{"formula": "Hf3Li14O14Rb2", "sg": "Immm, No. 71", "xc": "r²SCAN", "electrons per atom (filled shells, Rb 4p)": 5.9, "band centre from the valence band top (filled shells, Rb 4p) [eV]": -9.89, "electrons per atom (filled shells, Hf 5d)": 1.8, "band centre from the valence band top (filled shells, Hf 5d) [eV]": -2.57, "electrons per atom (filled shells, O 2p)": 5.3, "band centre from the valence band top (filled shells, O 2p) [eV]": -1.50}